DFT results

compound  space group  system  functional  remark  result
H-terminated Si(111) with one H per top-layer Si atom  -  etch step (*Si)3SiH + F2(g) → (*Si)3SiF + HF(g) (F2 replacing H), 1.15 nm^2 surface supercell  ωB97M-V//r2SCAN+rVV10  r2SCAN+rVV10 missed its lab check on barriers; a lower path may exist; no saddle was found  overall activation barrier including product desorption (maximum energy increase from any state to a subsequent one) 0.11 eV
gaseous Cu(C2H4)  -  name: (ethylene)copper  B2GP-PLYP-D3(BJ)//ωB97X-D3(BJ)  not checked against measurements  vertical ionization energy 6.28 eV; adiabatic IP 5.87 eV; vertical electron affinity EA_v 0.37 eV; adiabatic electron affinity (optimised anion fragmented but still loosely held together) 0.95 eV; VDE (anion optimizes to a loose complex of fragments) 1.15 eV
the reaction ZnCl* + H* → Zn* + HCl* on Ni(111)  -  -  r2SCAN+rVV10//rev-vdW-DF2  the same calculation in rev-vdW-DF2 missed its lab check; no saddle was found on the path  barrier along the proposed path, relative to the separately adsorbed reactants 1.86 eV
bare α-Al2O3(0001)  -  ordered monolayer of the alcohol C18H38O (R-OH → RO* + H*, R = octadecyl, H* on a surface anion), 2.56 molecules per nm², 1 per cell  rev-vdW-DF2  this kind of calculation missed its lab check  ML thickness (top atom of uncoated substrate to top atom of film, leaving out H) 12.1 Å
aqueous-phase hydrolysis of the Ge-Si linkage by water in the GeH(SiH₃)F-SiH₃ cluster representing SiGe  -  3 additional explicit water molecules, pure water, associative mechanism  ωB97M-V/SMD//B3LYP-D4  this method missed its lab check  electronic complexation energy (reactant complex minus separated reactants) -30.2 kJ mol⁻¹; electronic energy of intermediate 1 (adduct) referenced to the infinitely separated reactants -31.3 kJ mol⁻¹; electronic energy ΔE_el of the second TS (H transfer with rupture of the Ge–Si bond) referenced to the infinitely separated reactants 129.7 kJ mol⁻¹; electronic energy of the post-cleavage intermediate Int2 (new ligand on the central atom) relative to the separated-reactant asymptote 119.8 kJ mol⁻¹; relative electronic energy of TS3 (transfer of 2 H, separated reactants = 0) 130.9 kJ mol⁻¹; electronic energy ΔE of the product complex referenced to the free reactants -39.2 kJ mol⁻¹
Mo(110), with half a layer of O in threefold hollows (2×1)  -  Ge atom (in GeH3; bonded to 3 H, and to 3 Mo of the surface) of reacted GeH4 (split into GeH3 (on Mo) and H (on Mo)), coverage 0.89 per nm²  r2SCAN on r2SCAN+rVV10 geometries  other products may be lower  Bader charge on Ge in the ground state 0.71 e; final-state Bader charge of Ge, including the core-hole charge 0.56 e; gain in QTAIM electron population of the adsorbate due to the core hole (exaggerates the charge transfer) 0.85
gallium(III) phosphide  -  vacancy on the phosphorus sublattice (V_P), most favourable atomic arrangement for each defect charge  HSE  a charge isn't stable at this strain; not checked against measurements  E_v-referenced +3/+1 charge-state transition energy at -2% biaxial strain in the (001) plane, most favourable orientation -0.073 eV
O vacancy near the SiO₂/4H-SiC(112̄0) interface  -  interface 1, depth 2.0 Å into a-SiO₂, 2 silicon neighbors  HISS  one site in one model; one charge is only metastable; the carrier is trapped on other atoms nearby; the same calculation in HSE06 missed its lab check  thermodynamic charge-state transition energy (0/-1) measured from the valence band top of 4H-SiC 3.75 eV
non-crystalline Si₂N₂O with functional groups at areal densities of 1.7 nm⁻² (NH₂), 3.4 nm⁻² (OH) and 3.4 nm⁻² (NH)  -  etch step (*NH)2(*O)SiF + HF(g) + H2O(g) → (*NH)2SiF2 + *OH + H2O(g) (HF breaking the Si-O back bond, with H2O as the proton's relay), Si–F = 1.59 Å, Si–O = 1.64 Å and Si–N = 1.69/1.71 Å at the reacting Si before scission of its 1.64 Å bond, 1.18 nm² supercell  HSE06-D3(BJ)//r2SCAN+rVV10  not checked against measurements; its edge-sharing tetrahedra may be unusually reactive; one patch of a glass that a learned potential made; one site of one small amorphous model; the surface is metastable, as it has a lower form  energy of reaction for infinitely separated reactants and products -0.70 eV; energy of the adsorbed products relative to the separated reactants -1.21 eV; energy required to desorb the volatile reaction product 0.51 eV
IGZO  P2/m, no. 10  fluorine interstitial (Fᵢ), ordered-cation model, N↑ − N↓ equivalent to 3 μB at q = +2 and 2 μB at q = +1, q = +1 not in its lowest-energy configuration but a metastable one  HSE  the same atoms are lower as another defect; the carrier changes its orbital on the way; such barriers missed their lab check, and real ones can be far lower  E_b,p (classical, CC diagram, q = +1 before capture) 0.23 eV
clean (0001) surface of ruthenium  -  reaction [C2H3O2]* + HfI4 → I* + [C2H3O2]HfI3* at a full inhibitor layer of acetic acid (bound by AcOH → C2H3O2* + ½ H2; 7.6 per nm²), at a gas pressure of 10 Pa, in a 1.57 nm² simulation cell  transition-state theory on optB88-vdW//r2SCAN+rVV10  not checked against measurements; with estimated vibrations  lg(k/s⁻¹) for the reaction starting from the adsorbed state, 250 °C -5.7
CO2 adsorbed on Ir(111) precovered with 5.8 CO per nm²  -  1.03 nm² cell  rev-vdW-DF2  -  O-C bond length of the adsorbed species 1.17 Å
amorphous phase of In-Ga-Zn-O with 4:2:3 cation stoichiometry  -  15 O atoms (those within 4 Å of the defect) at an O vacancy holding one H (charge -1; as H on metal; the missing O was bonded to 2 In and 1 Zn; nearest metals In at 1.7 Å, In at 2.1 Å, Zn at 2.1 Å, In at 3.4 Å and In at 3.5 Å)  r²SCAN  not checked against measurements; a learned potential made the glass; metals trap two of the electrons, and in HSE06 such forms are almost never as stable as charge +1; without the cell's charged background, about 0.2 eV higher per unit of positive charge  mean initial-state O 1s core-level shift (CLS) in binding energy vs. the same atoms without the defect -0.08 eV
interstitial Cl in amorphous In-Ga oxide (In:Ga = 2:1)  -  at a site where it rests at charge -1 as a chloride ion, with Cl bonded to In at 2.44 Å, In at 2.74 Å, Fermi level at the conduction band minimum, against ½Cl2  HISS  a learned potential made the glass; not checked against measurements; one site in one model; includes a lasting rearrangement of the glass  formation energy at charge -1 -1.74 eV
cubic yttria  Ia3̄, no. 206  fluorine-on-oxygen substitution (F_O), charge 0, spin 1/2, about C1 symmetry, nucleus: Y with 5 O at 2.21 to 2.37 Å and 1 F at 2.60 Å, with the most spin  HSE  hardly checked against measurements for such a metal; this charge is never the stable one; the orbital term is left out, and may be large; the isotropic part lacks core polarization  ⁸⁹Y principal hyperfine coupling constant (smallest in magnitude) -63.6 MHz; intermediate-magnitude principal value of the ⁸⁹Y hyperfine tensor -65.3 MHz; largest-magnitude principal value of the ⁸⁹Y hyperfine tensor -73.3 MHz
monoclinic HfO₂, space group P21/c, doped with yttrium (12.5% of cation sites) and containing 3.12% compensating oxygen vacancies  -  stress-free, Hf₂₈Y₄O₆₂ SQS supercell, one configuration  r2SCAN+rVV10  -  mean strain-clamped static permittivity, electronic plus ionic 17.1; minimum principal value of the static relative permittivity tensor at fixed strain 14.8; intermediate principal low-frequency dielectric constant at constant strain, ionic plus electronic 17.5; ε_max^S (static, largest principal value) 18.9
gas-phase dissociative electron attachment e⁻ + SnMeF3 → SnMeF2 + F⁻  -  -  r2SCAN-D4//ωB97X-D3(BJ)  not checked against measurements  thermochemical onset at 0 K 1.50 eV
unsupported (100) thin film of polar orthorhombic HfO₂ (space group Pmn21) with a thickness of 8 metal-atom layers  -  bare slab, Miller indices for a 3.4 × 5.1 × 3.8 Å cell  r2SCAN+rVV10  not checked against measurements  mean cation–O bond length for 2-coordinate O at the surface 2.01 Å; mean Bader charge q_B of μ_2-O at the surface -1.29 e; mean cation–O bond length for 3-coordinate O at the surface 2.14 Å; mean Bader charge q_B of μ_3-O at the surface -1.33 e
zinc-blende aluminium phosphide  -  -  GGA-PBEsol  -  Al–P distance to the 4 nearest P neighbors 2.37 Å; Al–P bond-stretching force constant (4 nearest P neighbours) 6.3 eV/Å²
fourth transition state in the aqueous cleavage of the Hf-O bond of Hf(OH)3-OHf(OH)3 (a cluster model of HfO2) by HF2⁻  -  1 further explicit water, etchant at 1 mol/L, a path on which the metal first binds the new group; at this point: Hf-O breaks  B3LYP-D4/C-PCM  -  internuclear distance of the scissile Hf–O bond to the leaving group 3.251 Å; imaginary frequency magnitude 89 cm-1
the gas-phase dissociative ionization e⁻ + Htriaz → (CH3)2CHNNNH⁺ + iPr + 2 e⁻  -  parent molecule: 1,3-diisopropyltriazene  r2SCAN-D4//ωB97X-D3(BJ)  -  thermochemical onset at 0 K 9.80 eV
β-Si₃N₄ (0001) surface with NH₂ and NH densities of 6.0 and 6.0 nm⁻², respectively  -  reaction N-SiH2(NHtBu)* + NH3 → N-SiH2(NH2)* + tBuNH2 (co-reactant's ligand exchange; following N-H* + SiH2(NHtBu)2 → N-SiH2(NHtBu)* + tBuNH2; the grafted Si is bonded to one NH of the surface), periodic surface cell, 1.50 nm²  transition-state theory on RPBE//r2SCAN+rVV10  r2SCAN+rVV10 missed its lab check on barriers  log10(rate/s⁻¹) per free site from the gas at 1 Torr, 100 °C -18.1; log10(rate/s⁻¹) per free site from the gas at 1 Torr, 200 °C -13.9; log10(rate/s⁻¹) per free site from the gas at 1 Torr, 300 °C -11.2; log10(rate/s⁻¹) per free site from the gas at 1 Torr, 400 °C -9.3
amorphous phase of In-Ga-Zn-O with 4:1:1 cation stoichiometry  -  O atom (bonded to 2 In and 1 Ga; 2.44 Å from the defect) at an O vacancy (charge 0; the missing O was bonded to 3 In and 1 Ga; nearest metals Ga at 1.5 Å, In at 1.8 Å, In at 2.3 Å, In at 2.8 Å and In at 3.8 Å)  r²SCAN  not checked against measurements; a learned potential made the glass; with the core hole its sign may differ  ΔE_B(O 1s, initial state) with respect to the pristine-film O average 0.34 eV; initial-state chemical shift of the O 1s XPS binding energy from the same atom's defect-free value 0.16 eV
W  Im-3m  free-standing 3.02 nm thick (111) film, 33 atomic layers, 300 K, current along [10-1], by projection on atomic spheres  r²SCAN  -  percentage of ballistic conductance due to states more than 75% localized within 5 Å of the surface 12 %
HfN  Fm-3m  Ni migration by the vacancy mechanism, on Hf's site, paired with a vacancy of Hf, rich limits set by the pure elements or spontaneous vacancies, ignoring other compounds  r²SCAN  this method missed its lab check; diffusion in real samples may be far faster  Q with thermal equilibrium vacancies (Hf-rich limit) 3.79 eV; Q with thermal equilibrium vacancies (N-rich limit) 2.91 eV
Cd adatom on free-standing 1H-TaS₂ monolayer with a Ta monovacancy  -  adatom binding site, substrate supercell of 47 atoms  rev-vdW-DF2  -  work function on the side with the atom 6.12 eV
adsorbed CO on Al/Ni-terminated NiAl(110)  -  -  detailed balance with unit sticking on r2SCAN+rVV10//rev-vdW-DF2  the same calculation in rev-vdW-DF2 missed its lab check on binding energies  desorption rate constant at 200 °C, log10(k/s⁻¹) 0.7; desorption rate constant at 300 °C, log10(k/s⁻¹) 3.3; desorption rate constant at 400 °C, log10(k/s⁻¹) 5.0
the reaction AlH(Me-amd)* → AlH* + Me-amd* on Rh(111)  -  Me-amd: N,N'-dimethylacetamidinate  optB88-vdW//rev-vdW-DF2  this method puts whole depositions too far uphill  reaction energy with each species adsorbed separately 0.70 eV
amorphous SiO₂ bearing 4.1 silicon-bound CH₃ groups per square nanometer  -  F atom (bonded to Si of the surface) of reacted hexafluorobutadiene (split into C5H3F5 (with CH3 from the slab, with no bond to the surface) and F (on Si)), at a coverage of 0.69/nm²  r2SCAN on r2SCAN+rVV10 geometries  one small patch, and a learned potential made the glass; other products may be lower  Bader charge on F in the ground state -0.84 e; final-state Bader charge of F, including the core-hole charge 0.00 e; gain in QTAIM electron population of the adsorbate due to the core hole (exaggerates the charge transfer) 0.12
elementary step CH₃CH₂C(O)CHCHCHCH* + * → CH₃CH₂C(O)CCHCHCH* + H* on Co(0001)  -  -  rev-vdW-DF2  this method missed its lab check  barrier height from the adsorbed reactant to the transition state 0.62 eV
amorphous hydrogenated silicon with 10 at.% hydrogen content (simulated as H₁₂Si₁₀₈)  -  one CO molecule, static, min.-energy site, 1 cell, d(center–nearest atom) = 2.63 Å in pristine glass, min. contact d(O···H) = 2.65 Å  r2SCAN+rVV10  a learned potential made the glass; for the intact gas, which may also react with the glass  net charge of the molecule from Bader analysis -0.08 e; separation of the bonded atoms in the molecule 1.140 Å; max. glass-atom displacement 0.07 Å; glass-network distortion energy ΔE_dist 0.01 eV
the transition state of the gas-phase reaction WCl5 + Si(OH)(OSiH3)3 → W(OH)Cl4 + SiCl(OSiH3)3  -  doublet path; second reactant: a molecular model of a lone silanol; surface modeled: silica  ωB97X-D3(BJ)  -  r_W–Cl (breaking bond) 2.45 Å; Mayer bond order of the breaking W–Cl bond 0.62; r_Si–O (breaking bond) 1.85 Å; Mayer bond order of the breaking Si–O bond 0.78; forming W–O bond length 2.05 Å; BO_Mayer(W–O) of the forming bond 0.59